DFT results

- amorphous In-Ga-Zn-O (In:Ga:Zn = 3:1:1), O atom (bonded to 2 In and 1 Ga; 3.98 Å from the defect) at an O vacancy with one H 2.8 Å away (charge -1; as H on metal; the missing O was bonded to 3 In and 1 Ga; the metals nearest to the vacant site are Ga at 1.4 Å, In at 2.0 Å, In at 2.5 Å, In at 3.6 Å and Ga at 3.9 Å): r²SCAN (remark: not checked against measurements; a learned potential made the glass; metals trap two of the electrons, and in HSE06 such forms are almost never as stable as charge +1; without the cell's charged background, about 0.2 eV higher per unit of positive charge; with the core hole its sign may differ) initial-state O 1s binding-energy shift (relative to its element's mean in the defect-free film) 0.43 eV, initial-state O 1s binding-energy shift (relative to the same atom without the defect) 0.15 eV
- amorphous InGaZnO4 of low density (5.53 g/cm³), O atom (bonded to 1 In and 2 Ga; 3.09 Å from the defect) (the higher in shift of 2 such) at an O vacancy with one H 2.7 Å away (charge -1; as H on metal; the missing O was bonded to 1 Ga and 2 Zn; the metals nearest to the vacant site are Ga at 1.4 Å, Zn at 1.8 Å, Ga at 2.9 Å, Zn at 3.4 Å and Ga at 3.7 Å): r²SCAN (remark: not checked against measurements; a learned potential made the glass; metals trap two of the electrons, and in HSE06 such forms are almost never as stable as charge +1; without the cell's charged background, about 0.2 eV higher per unit of positive charge; with the core hole its sign may differ) initial-state O 1s binding-energy shift (relative to its element's mean in the defect-free film) 0.05 eV, initial-state O 1s binding-energy shift (relative to the same atom without the defect) -0.42 eV
- amorphous In-Ga-Zn-O (In:Ga:Zn = 2:1:1), O atom (bonded to 1 Ga and 2 Zn; 3.10 Å from the defect) at an O vacancy with one H 2.3 Å away (charge -1; as H on metal; the missing O was bonded to 1 In, 1 Ga and 1 Zn; the metals nearest to the vacant site are Ga at 1.6 Å, In at 1.8 Å, Zn at 2.6 Å, Zn at 2.9 Å and Ga at 3.4 Å): r²SCAN (remark: not checked against measurements; a learned potential made the glass; metals trap two of the electrons, and in HSE06 such forms are almost never as stable as charge +1; without the cell's charged background, about 0.2 eV higher per unit of positive charge; with the core hole its sign may differ) initial-state O 1s binding-energy shift (relative to its element's mean in the defect-free film) -0.42 eV, initial-state O 1s binding-energy shift (relative to the same atom without the defect) -0.09 eV
- amorphous gallium zinc oxide with an atomic Ga:Zn ratio of 1:5, O atom (bonded to 4 Zn; 3.22 Å from the defect) at an O vacancy (charge 0; the missing O was bonded to 4 Zn; nearest metals Zn at 1.3 Å, Zn at 1.7 Å, Zn at 1.8 Å, Zn at 2.9 Å and Zn at 3.5 Å): r²SCAN (remark: not checked against measurements; a learned potential made the glass; with the core hole its sign may differ) initial-state O 1s binding-energy shift (relative to its element's mean in the defect-free film) -0.28 eV, initial-state O 1s binding-energy shift (relative to the same atom without the defect) -0.20 eV
- amorphous In-Ga-Zn-O (In:Ga:Zn = 3:2:1), O atom (bonded to 1 In and 2 Ga; 3.83 Å from the defect) at interstitial H (charge +1; as a hydroxyl; nearest metals Zn at 2.4 Å, In at 2.6 Å, Zn at 2.8 Å, Ga at 3.2 Å and Ga at 3.4 Å): r²SCAN (remark: not checked against measurements; a learned potential made the glass; without the cell's charged background, about 0.2 eV higher per unit of positive charge; with the core hole its sign may differ) initial-state O 1s binding-energy shift (relative to its element's mean in the defect-free film) 0.55 eV, initial-state O 1s binding-energy shift (relative to the same atom without the defect) 0.24 eV
- amorphous gallium zinc oxide with an atomic Ga:Zn ratio of 2:1, O atom (bonded to 3 Ga; 2.96 Å from the defect) at interstitial H (charge +1; as a hydroxyl; nearest metals Zn at 2.4 Å, Ga at 2.4 Å, Ga at 2.6 Å, Zn at 2.6 Å and Ga at 2.8 Å): r²SCAN (remark: not checked against measurements; a learned potential made the glass; includes a lasting rearrangement of the glass; without the cell's charged background, about 0.2 eV higher per unit of positive charge; with the core hole its sign may differ) initial-state O 1s binding-energy shift (relative to its element's mean in the defect-free film) -0.10 eV, initial-state O 1s binding-energy shift (relative to the same atom without the defect) 0.03 eV
- amorphous In-Ga-Zn-O (In:Ga:Zn = 1:4:1), O atom (bonded to 3 Ga and 1 Zn; 2.88 Å from the defect) at interstitial H (charge -1; as H on metal; nearest metals Ga at 1.6 Å, Ga at 2.1 Å, In at 3.1 Å, Ga at 3.3 Å and Ga at 3.4 Å): r²SCAN (remark: not checked against measurements; a learned potential made the glass; usually not the lowest form at this charge; includes a lasting rearrangement of the glass; without the cell's charged background, about 0.2 eV higher per unit of positive charge; with the core hole its sign may differ) initial-state O 1s binding-energy shift (relative to its element's mean in the defect-free film) 0.47 eV, initial-state O 1s binding-energy shift (relative to the same atom without the defect) 0.12 eV
- amorphous gallium zinc oxide with an atomic Ga:Zn ratio of 1:1, O atom (bonded to 2 Ga and 1 Zn; 3.81 Å from the defect) at interstitial H (charge +1; as a hydroxyl; nearest metals Zn at 2.4 Å, Zn at 2.5 Å, Zn at 2.5 Å, Ga at 3.0 Å and Zn at 3.0 Å): r²SCAN (remark: not checked against measurements; a learned potential made the glass; without the cell's charged background, about 0.2 eV higher per unit of positive charge; with the core hole its sign may differ) initial-state O 1s binding-energy shift (relative to its element's mean in the defect-free film) -0.12 eV, initial-state O 1s binding-energy shift (relative to the same atom without the defect) 0.03 eV
- amorphous indium zinc oxide with an atomic In:Zn ratio of 2:1, O atom (bonded to 4 In; 3.50 Å from the defect) at interstitial H (charge +1; as a hydroxyl; nearest metals Zn at 2.5 Å, In at 2.6 Å, In at 2.6 Å, Zn at 2.7 Å and In at 2.8 Å): r²SCAN (remark: not checked against measurements; a learned potential made the glass; without the cell's charged background, about 0.2 eV higher per unit of positive charge; with the core hole its sign may differ) initial-state O 1s binding-energy shift (relative to its element's mean in the defect-free film) 0.07 eV, initial-state O 1s binding-energy shift (relative to the same atom without the defect) 0.35 eV
- non-crystalline Ga<sub>2</sub>O<sub>3</sub>, interstitial H (charge +1): r²SCAN (remark: not checked against measurements; a learned potential made the glass; without the cell's charged background, about 0.2 eV higher per unit of positive charge; with the core hole its sign may differ; some sites include a lasting rearrangement of the glass) initial-state O 1s binding-energy shift (averaged over the O other than a hydroxyl's within 4 Å of the defect, relative to the same atoms without it, mean over 31 sites) 0.13 eV, initial-state O 1s binding-energy shift (averaged over the O other than a hydroxyl's within 4 Å of the defect, relative to the same atoms without it, lowest of 31 sites) -0.04 eV, initial-state O 1s binding-energy shift (averaged over the O other than a hydroxyl's within 4 Å of the defect, relative to the same atoms without it, highest of 31 sites) 0.28 eV
- amorphous indium gallium oxide with an atomic In:Ga ratio of 1:2, O atom (bonded to 3 Ga; 3.56 Å from the defect) at an O vacancy holding one H (charge -1; as H on metal; the missing O was bonded to 1 In and 2 Ga; nearest metals Ga at 1.8 Å, In at 2.1 Å, Ga at 2.4 Å, In at 3.0 Å and Ga at 3.6 Å): r²SCAN (remark: not checked against measurements; a learned potential made the glass; it may ionize in a larger cell; metals trap two of the electrons, and in HSE06 such forms are almost never as stable as charge +1; without the cell's charged background, about 0.2 eV higher per unit of positive charge; with the core hole its sign may differ) initial-state O 1s binding-energy shift (relative to its element's mean in the defect-free film) -0.28 eV, initial-state O 1s binding-energy shift (relative to the same atom without the defect) -0.02 eV
- amorphous In-Ga oxide (In:Ga = 1:5), O atom (bonded to 3 Ga; 2.66 Å from the defect) at an O vacancy with two H 4.0 and 5.8 Å away (charge +2; as one H on metal and a hydroxyl; the missing O was bonded to 3 Ga; the metals nearest to the vacant site are Ga at 2.1 Å, Ga at 2.2 Å, Ga at 2.6 Å, Ga at 2.8 Å and Ga at 3.0 Å): r²SCAN (remark: not checked against measurements; a learned potential made the glass; includes a lasting rearrangement of the glass; without the cell's charged background, about 0.2 eV higher per unit of positive charge; with the core hole its sign may differ) initial-state O 1s binding-energy shift (relative to its element's mean in the defect-free film) 0.26 eV, initial-state O 1s binding-energy shift (relative to the same atom without the defect) 0.32 eV
- amorphous indium gallium oxide with an atomic In:Ga ratio of 2:1, O atom (bonded to 2 In and 1 Ga; 3.97 Å from the defect) at an O vacancy (charge +2; the missing O was bonded to 4 In; nearest metals In at 2.2 Å, In at 2.3 Å, In at 2.3 Å, In at 2.5 Å and In at 3.6 Å): r²SCAN (remark: not checked against measurements; a learned potential made the glass; without the cell's charged background, about 0.2 eV higher per unit of positive charge; with the core hole its sign may differ) initial-state O 1s binding-energy shift (relative to its element's mean in the defect-free film) 0.14 eV, initial-state O 1s binding-energy shift (relative to the same atom without the defect) -0.13 eV
- amorphous indium gallium oxide with an atomic In:Ga ratio of 1:1, O atom (bonded to 1 In and 2 Ga; 3.71 Å from the defect) at interstitial H (charge +1; as a hydroxyl; nearest metals Ga at 2.3 Å, Ga at 2.4 Å, Ga at 2.7 Å, Ga at 2.8 Å and In at 2.9 Å): r²SCAN (remark: not checked against measurements; a learned potential made the glass; without the cell's charged background, about 0.2 eV higher per unit of positive charge; with the core hole its sign may differ) initial-state O 1s binding-energy shift (relative to its element's mean in the defect-free film) 0.52 eV, initial-state O 1s binding-energy shift (relative to the same atom without the defect) 0.22 eV
- amorphous In-Ga-Zn-O (In:Ga:Zn = 2:1:3), O atom (bonded to 2 In, 1 Ga and 1 Zn; 3.16 Å from the defect) at an O vacancy (charge +2; the missing O was bonded to 3 In and 1 Zn; nearest metals In at 2.1 Å, In at 2.4 Å, In at 2.7 Å, Zn at 2.8 Å and Zn at 3.4 Å): r²SCAN (remark: not checked against measurements; a learned potential made the glass; includes a lasting rearrangement of the glass; without the cell's charged background, about 0.2 eV higher per unit of positive charge; with the core hole its sign may differ) initial-state O 1s binding-energy shift (relative to its element's mean in the defect-free film) 0.65 eV, initial-state O 1s binding-energy shift (relative to the same atom without the defect) 0.32 eV
- amorphous In-Ga-Zn-O (In:Ga:Zn = 2:3:1), O atom (bonded to 1 In and 2 Ga; 2.77 Å from the defect) at an O vacancy (charge 0; the missing O was bonded to 2 In and 2 Ga; nearest metals Ga at 1.6 Å, In at 2.0 Å, In at 2.2 Å, Ga at 2.2 Å and Zn at 3.5 Å): r²SCAN (remark: not checked against measurements; a learned potential made the glass; with the core hole its sign may differ) initial-state O 1s binding-energy shift (relative to its element's mean in the defect-free film) -0.29 eV, initial-state O 1s binding-energy shift (relative to the same atom without the defect) 0.24 eV